DFT results

Formula & Symmetry & Case & Theory & Result \\
\hline
monoclinic intermetallic La₃Ir₃Ga₂ & No. 11 & neutral missing La atom (VLa) (8-fold site), 32-site supercell & SOGGA & D(E) averaged from about 0.4 eV below to about 0.4 eV above EF 0.639 states/eV per atom \\
tetragonal intermetallic NbFeIr₂ & No. 123 & Ta-on-Nb substitution (TaNb), 1/8 substitution & OFR2 & D(E) averaged from about 0.4 eV below to about 0.4 eV above EF 0.707 states/eV per atom; spin polarization P close to the Fermi level -16.47 %; M_tot per cell 10.71 Bohr magnetons; max. atomic spin moment ms 1.689 Bohr magnetons \\
monoclinic Sc₅NO₅ & No. 12 & neutral missing Sc atom (VSc) (site 1 of 3), 33-site supercell & r²SCAN & D(E) averaged from about 0.4 eV below to about 0.4 eV above EF 0.202 states/eV per atom \\
NiAgAl3 & I4mm & In substituting for Al (next to 4 Ag and 8 Al), 1 in 15 & GGA-PBEsol & D(E) averaged from about 0.4 eV below to about 0.4 eV above EF 0.421 states/eV per atom \\
trigonal Zr₃PtNiAuZn₃ & No. 143 & - & MS0 & D(E) averaged from about 0.4 eV below to about 0.4 eV above EF 0.560 states/eV per atom \\
hexagonal intermetallic ScPt₃Al₂ & No. 194 & neutral Pt-on-Sc antisite (PtSc), 48-site supercell & r²SCAN+rVV10 & D(E) averaged from about 0.4 eV below to about 0.4 eV above EF 0.286 states/eV per atom \\
monoclinic In₂AsPS₂ & No. 6 & - & DFT-LDA & D(E) averaged from about 0.4 eV below to about 0.4 eV above EF 0.125 states/eV per atom \\
tetragonal intermetallic Ti₂AlSn & No. 123 & Hf-on-Ti substitution (HfTi), 1/16 substitution & OFR2 & D(E) averaged from about 0.4 eV below to about 0.4 eV above EF 0.718 states/eV per atom \\